First-principles data

α-aluminum(III) oxide, Ca dopant on an Al site neighboring a Cu interstitial, charge +1, spin 1/2, about C1 symmetry, nucleus: O with 4 Al at 1.88 to 2.09 Å and 1 Cu at 2.02 Å, 2.02 Å from the atom with the most spin | DFT-HSE06 | site-projected net spin of p character (PAW sphere): 0.027 electrons
hafnon (hafnium(IV) silicate), La dopant on a Hf site, charge 0, spin 1/2, about C1 symmetry, nucleus: O with 1 Si at 1.64 Å and 2 Hf at 2.12 to 2.27 Å, 2.7 Å from the atom with the most spin | DFT-HSE06 (remark: the defect's images may have set the spin's place) | site-projected net spin of p character (PAW sphere): 0.010 electrons